PBEsol run on Co [P6_3/mmc], [1-210]-oriented step edge, as found on vicinal surfaces inclined toward (10-10), on the (10-11) face, (20-21) vicinal slab, no reconstruction, step height 1 layer, terrace width 8.0 Å, short first interlayer spacing on the terrace, lowest-energy step-edge termination (PBEsol), minimum coordination number 8 at Co, evaluated at the Co site of coordination number 9 within 2.92 Å finished: z − z_bulk (z along the outward normal of the vicinal surface) = 0.01 Å, mean bond-length relaxation (d − d_bulk)/d_bulk = -0.3 %, mean energy of the filled d states (EF set to zero) = -2.06 eV, atomic moment μat = 1.74 Bohr magnetons